Computed values

MACE-MPA-0 (machine-learned potential) run on ordered Hf₀.₅Zr₀.₅O₂ (Pc) finished: formation energy = -3.63 eV atom⁻¹
DFT (r2SCAN) run on Nb₂GaP (R3̄m) finished: formation energy = -0.50 eV atom⁻¹
hybrid DFT (HSE06) run on AgHg2GaSe4 (I-42m) finished: formation energy = -0.45 eV atom⁻¹
r2SCAN+SOC run on Mg₂PtAg (P4/mmm) finished: formation energy = -0.54 eV atom⁻¹
TPSS run on Sr2AlIn3 (Cm) (remark: doubtful: it includes the strain energy of another functional's geometry) finished: formation energy = -0.39 eV atom⁻¹
DFT (r2SCAN) run on Ba4Mg2PdAuSn4 (Imm2) finished: formation energy = -0.66 eV atom⁻¹
DFT (PBEsol) run on chalcopyrite BeSiN₂ (I4̄2d) finished: formation energy = -1.37 eV atom⁻¹
DFT (r2SCAN) run on Nb₂WAlC₂ (P6₃mc) finished: formation energy = -0.46 eV atom⁻¹